Crystal; Symmetry; Case; Theory; Remark; Result
CsRbNa₂SeS; No. 38; -; PET-MAD-S 1.6 (machine-learned potential); -; E_form -1.3 eV per atom
CsCdAs₃O₆; No. 146; -; DFT-r2SCAN; -; "a-axis length 9.794 Å; length of lattice vector c 7.988 Å; volumetric mass density 4.249 g/cm^3; avg. NN distance rNN 1.899 Å"
HfZrTi₂Pd₂; No. 99; -; BEEF-vdW; -; electronic density of states near the Fermi level (within about 0.4 eV) 0.792 states/eV per atom
Co7Pt; Fm-3m; +3% biaxial strain in the (001) plane; PBEsol+SOC; -; net spin moment 1.5 μB/atom
Li₄CoN₂; No. 71; -; DFT-PBEsol; without LO-TO splitting; top zone-centre optical mode 790 cm^-1
Ni3AgSb2Bi; Cm; +0.75% uniaxial strain along [001]; DFT-r2SCAN; -; "a-axis length 12.47 Å; unit-cell edge length b 4.097 Å; length of lattice vector c 5.079 Å; volumetric mass density 9.577 g/cm^3; avg. NN distance rNN 2.555 Å; shortest bond length from Ag to its first coordination sphere 2.678 Å"
MgHfTiAg; P4mm; -; PBEsol+DMFT; -; "largest local d moment surviving at long times in the paramagnet 0.143 μB; largest unscreened (instantaneous) d-shell local moment 1.685 μB; mass enhancement m*/m 1.114"
BeTl₂PbTe₄; No. 42; -; DFT-r2SCAN; -; electronic density of states near the Fermi level (within about 0.4 eV) 0.352 states/eV per atom